ZrNbFe₂P₂ [Pmn2₁] by PET-OMat-S (machine-learned potential) => enthalpy of formation -0.98 eV/atom
NiPbF₆ [R3̄] by HISS => calculated electronic band gap 3.96 eV
Na2LiRhH6 [P-3m1], Ca substituting for Na, 1 in 6 by AM05 (remark: doubtful) => net spin magnetisation per cell 0.057 μ_B, highest spin moment of any atom 0.005 μ_B
Au₂AgCuIn₂ [P4̄m2], neutral Au-on-Ag antisite, pure-element reservoirs, 24-atom supercell by r2SCAN+SOC (remark: doubtful: it includes the strain energy of another functional's geometry) => energy of formation -0.19 eV
In4GaTe3Se2 [C2/m] by MS-PBEl => electronic DOS in a window of about ±0.4 eV centered on the Fermi energy 0.434 states/eV per atom
KVCl6 [F-43m], Mo substituting for V, 1 in 4 by r²SCAN => net spin magnetisation per cell 1 μ_B, highest spin moment of any atom 0.586 μ_B
BaI4 [P-1], (100) surface, 17.2 Å film by optB88-vdW (remark: doubtful: it includes the strain energy of another functional's geometry) => surface energy per unit area 0.28 J m-2
ordered Zr₀.₂₅Ti₀.₇₅N [Cmmm] by optB86b-vdW => electronic DOS in a window of about ±0.4 eV centered on the Fermi energy 0.427 states/eV per atom
MgSc₃Ir₂ [P4/mmm] by HSEsol => electronic DOS in a window of about ±0.4 eV centered on the Fermi energy 0.312 states/eV per atom
In₂GaP₃ [R3], neutral Ga vacancy defect (site 1 of 2), 24-site supercell by HSE06 (remark: doubtful: the moment doesn't fit the electron count, so bands are partly filled on this k-mesh) => calculated widest band gap in the vicinity of the Fermi level 0.723 eV, calculated E_LUMO − E_HOMO 0.000 eV, net spin magnetisation per cell 2 μ_B, highest spin moment of any atom 0.301 μ_B
Sb₄Se₃ [R3̄m], Te atom occupying a Se lattice site (site 3 of 3), 16.7% Te doping by HSE06+D3(BJ) => electronic DOS in a window of about ±0.4 eV centered on the Fermi energy 0.071 states/eV per atom
ZrTeS₄ [P2/m], 2D sheet, 4 monolayers by r2SCAN+rVV10 => hole effective mass (harmonic mean over directions) 0.178 m0